DFT results

ZrSnS₂Se₂ (Cm), neutral antisite tin on the zirconium sublattice (Sn_Zr) (site 2 of 2), 24-atom cell, chemical potentials of the pure elements by DFT-PBEsol => ΔEf 3.1 eV
FrRbSb₃ (Fmmm), neutral rubidium vacancy (V_Rb), 30-atom cell, chemical potentials of the pure elements by DFT-HSE06 (remark: doubtful: it includes the strain energy of another functional's geometry) => ΔEf 2.1 eV